Computed values

- bare (100)-oriented germanium surface with asymmetric dimers in a primitive (2×2) pattern, surface Ge atom (bonded to 3 Ge, and to F of the adsorbate; 0.5 Å below the adsorbate-free surface's top heavy atom; one of 2 alike) beside reacted F2 (split into 2 × F (on Ge)), surface coverage 0.78 nm⁻²: PBEsol ΔSCF on r²SCAN+rVV10 geometries (remark: a 3p hole stands in for the 3d one; other products may be lower) binding energy Eb of the germanium 3d5/2 level with respect to the vacuum level of the surface without adsorbates (calibrated to one measured line) 34.31 eV, EB(Ge 3d5/2) − EB(substrate Ge 3d5/2) 0.48 eV